According to RPBE on rescaled r²SCAN geometries, cleavage along a (111) plane decorated with H interstitials in cubic Cu (Fm-3m) (4.52 H per nm² or 1 per 4 primitive cells of the plane, neutral cell, cut between atomic planes 2.06 Å apart) (remark: not checked against measurements) has a W_sep(with H) − W_sep(pure) per H atom for rigid cleavage of -0.54 eV, a critical stress σ_c for rigid cleavage, estimated at the r²SCAN peak-stress opening of 15.7 GPa and a relative shift of the maximum traction from the pure-crystal value, estimated at the opening of maximum traction in r2SCAN of -9.6 %.